ωB97X-D3(BJ) gives the reactant complex of the gas-phase reaction MoOCl4 + Si(CH3)(OSiH3)3 → MoO(CH3)Cl3 + SiCl(OSiH3)3 (singlet; second reactant: a molecular model of a methyl; surface modeled: a low-k organosilicate) a r_Mo–Cl (bond cleaved in the reaction) of 2.29 angstrom, a MBO(Mo–Cl) for the bond broken during the reaction of 1.05, a r_Si–C (bond cleaved in the reaction) of 1.84 angstrom, a MBO(Si–C) for the bond broken during the reaction of 1.25, a Mo–C separation for the bond created by the reaction of 4.20 angstrom and a Mayer bond index of the Mo-C bond that the reaction creates of 0.00.

ωB97X-D3(BJ) predicts that gaseous MoCl(OMe) (name: chloro(methoxo)molybdenum) has a molybdenum–chlorine distance of 2.291 angstrom, a molybdenum–oxygen distance of 1.877 angstrom and an angle subtended at Mo by Cl and O of 135 °.